SiO2 on Si0.5Ge0.5(001) strained to Si, Ge atom (bonded to 2 Si at 2.36 to 2.38 Å and 2 Ge at 2.42 to 2.43 Å; 3.3 Å from the defect's centre; 7.6 Å into the Si0.5Ge0.5 from the other interface) at interstitial H (charge +1; 8.3 Å into the Si0.5Ge0.5 from the interface) in a stack by r2SCAN ΔSCF on HSE06 geometries (remark: atoms' shifts narrowly missed their lab check; one small model of the interface; the alloy is an ordered stand-in) -> defect-induced shift in the Ge 2p binding energy of the same atom 0.38 eV
A-type lanthana, Ge–N complex (Ge_La–N_O), charge +2, on the O site with 4 La at 2.37 to 2.45 Å, atom: Ge with 3 O at 1.79 to 1.81 Å and 1 N at 1.86 Å, part of the defect by PBEsol ΔSCF on r2SCAN geometries (remark: such values missed their lab check) -> Ge 2p core-level binding energy shift relative to substitutional Ge on the La site in charge state +1 -0.20 eV
coherent epitaxial Si0.5Ge0.5 film on Si(001), Ge atom (bonded to 4 Si at 2.39 to 2.40 Å; 3.8 Å from the defect's centre; 0.7 Å into the Si0.5Ge0.5 from the interface) at a Si vacancy (charge -1; spin moment 1 μB; 3.5 Å into the Si0.5Ge0.5 from the interface) in a stack by PBEsol ΔSCF on HSE06 geometries (remark: atoms' shifts narrowly missed their lab check; one small model of the interface; the mean of any spin-split line) -> ΔEB(Ge 2p) with respect to the mean EB inside the Si0.5Ge0.5 without the defect -0.35 eV
wurtzite GaN (P63mc), Ge on Ga's site next to Sc on Ga's site, charge +1, atom: Ge with 4 N at 1.86 to 1.89 Å, part of the defect by r2SCAN ΔSCF (remark: such values missed their lab check) -> Ge 2p core-level binding energy shift relative to substitutional Ge on the Ga site in charge state +1 -0.07 eV, initial-state Ge 2p binding-energy shift with respect to the Ge_Ga defect with charge +1 -0.07 eV, final-state relaxation contribution to the Ge 2p BE shift (reference: Ge on the Ga sublattice at charge +1) 0.00 eV
HfO2/SiO2 on Si0.75Ge0.25(001) pseudomorphically strained to Si, Ge atom (bonded to 2 Si at 2.33 to 2.38 Å, 1 Al at 2.38 Å and 1 Ge at 2.42 Å; bonded to the added Al; 1.8 Å into the Si0.75Ge0.25 from the Si0.75Ge0.25/SiO2 interface at the channel's lower face) at a Si dangling bond (backed by two Ge and one O) with Al in place of the Si (charge 0; 0.7 Å into the Si0.75Ge0.25 from the Si0.75Ge0.25/SiO2 interface at the channel's lower face) in a stack by r2SCAN ΔSCF on HSE06 geometries (remark: atoms' shifts narrowly missed their lab check; one small model of the interface; the alloy is an ordered stand-in) -> defect-induced shift in the Ge 2p binding energy of the same atom -0.18 eV
m-zirconium dioxide, Ga–Ge complex (Ga_Zr–Ge_Zr), charge -3, atom: Ge with 3 O at 1.94 to 2.02 Å, part of the defect by PBEsol ΔSCF on r2SCAN geometries (remark: such values missed their lab check) -> Ge 2p core-level binding energy shift relative to substitutional Ge on the Zr site in charge state 0 -2.04 eV
quartz-type germania, oxygen divacancy (V_O–V_O), charge +2, atom: Ge with 4 O at 1.72 to 1.92 Å, part of the defect by PBEsol ΔSCF on r2SCAN geometries (remark: such values missed their lab check; an unsure alignment) -> Ge 2p core-electron binding energy shift (ΔCEBE) relative to the pristine lattice 1.44 eV
β-gallium(III) oxide (C2/m, monoclinic), Ge–Zn complex (Ge_Ga–Zn_Ga), charge 0, on the Ga site with 4 O at 1.84 to 1.87 Å, atom: Ge with 4 O at 1.74 to 1.79 Å, part of the defect by HSE06 ΔSCF on r2SCAN geometries (remark: such values missed their lab check) -> Ge 2p core-level binding energy shift relative to substitutional Ge on the Ga site in charge state +1 -0.53 eV
zinc-blende SiGe (F-43m), Au on Si's site, an ordered alloy, charge -1, atom: Ge with 3 Si at 2.35 to 2.42 Å and 1 Au at 2.46 Å, 2.5 Å from the defect by HSE06 ΔSCF on r2SCAN geometries (remark: such values missed their lab check; the ground state's spin is unsure; one k-point can split like atoms by about 0.3 eV) -> Ge 2p core-electron binding energy shift (ΔCEBE) relative to the pristine lattice -0.56 eV
SiO2 on unstrained Si0.25Ge0.75(001), Ge atom (bonded to 1 Si at 2.50 Å and 2 Ge at 2.54 to 2.56 Å; 0.0 Å from the defect's centre; 0.1 Å into the Si0.25Ge0.75 from the interface) at a Ge dangling bond (backed by two Ge and one Si) (charge -1; 0.1 Å into the Si0.25Ge0.75 from the interface) in a stack by r2SCAN ΔSCF on HSE06 geometries (remark: atoms' shifts narrowly missed their lab check; one small model of the interface; the alloy is an ordered stand-in) -> defect-induced shift in the Ge 2p binding energy of the same atom -1.37 eV
GeO2/Ge(001) interface, Ge atom (bonded to 3 Ge at 2.53 to 2.62 Å; 0.0 Å from the defect's centre; 1.1 Å into the Ge from the interface) at a Ge dangling bond (backed by three Ge) (charge -1; 1.1 Å into the Ge from the interface) in a stack by HSE06 ΔSCF (remark: atoms' shifts narrowly missed their lab check; one small model of the interface) -> defect-induced shift in the Ge 2p binding energy of the same atom -0.91 eV
germanium, Si–Si complex (Si_Ge–Si_Ge), at the measured lattice, charge 0, atom: Ge with 1 Si at 2.41 Å and 3 Ge at 2.45 to 2.46 Å, 2.4 Å from the defect by HSE06 ΔSCF on r2SCAN geometries (remark: such values missed their lab check; one k-point can split like atoms by about 0.3 eV) -> Ge 2p core-electron binding energy shift (ΔCEBE) relative to the pristine lattice 0.01 eV
cubic yttria, Ge–vacancy complex (Ge_Y–V_O), charge +3, on the Y site with 6 O at 2.25 to 2.33 Å, atom: Ge with 4 O at 1.79 to 1.84 Å, part of the defect by r2SCAN ΔSCF (remark: such values missed their lab check) -> Ge 2p core-level binding energy shift relative to substitutional Ge on the Y site in charge state +1 0.50 eV, initial-state Ge 2p binding-energy shift with respect to the Ge_Y defect with charge +1 0.49 eV, final-state relaxation contribution to the Ge 2p BE shift (reference: Ge on the Y sublattice at charge +1) 0.01 eV
SiO2 on Si0.75Ge0.25(001) strained to Si, Ge atom (bonded to 3 Si at 2.41 to 2.53 Å and 1 Ge at 2.43 Å; 3.6 Å from the defect's centre; 6.5 Å into the Si0.75Ge0.25 from the other interface) at a Si vacancy (charge 0; 8.9 Å into the Si0.75Ge0.25 from the interface) in a stack by HSE06 ΔSCF (remark: atoms' shifts narrowly missed their lab check; one small model of the interface; the alloy is an ordered stand-in) -> defect-induced shift in the Ge 2p binding energy of the same atom 0.03 eV
wurtzite AlN (P63mc), Ge on Al's site next to Hf on Al's site, charge -2, atom: Ge with 3 N at 2.01 to 2.14 Å and 1 Hf at 2.47 Å, part of the defect by r2SCAN ΔSCF (remark: such values missed their lab check) -> Ge 2p core-level binding energy shift relative to substitutional Ge on the Al site in charge state +1 -3.76 eV, initial-state Ge 2p binding-energy shift with respect to the Ge_Al defect with charge +1 -3.21 eV, final-state relaxation contribution to the Ge 2p BE shift (reference: Ge on the Al sublattice at charge +1) -0.55 eV
4H-silicon carbide (P63mc, hexagonal), complex formed by substitutional Ge on the Si site and substitutional vanadium on the Si site, 4H polytype, charge +1, on the Si site with 4 C at 1.89 to 1.90 Å and the Si site with 4 C at 1.88 to 1.89 Å, atom: Ge with 4 C at 1.95 to 1.99 Å, part of the defect by HSE06 ΔSCF on r2SCAN geometries (remark: such values missed their lab check) -> Ge 2p core-level binding energy shift relative to substitutional Ge on the Si site in charge state 0 0.49 eV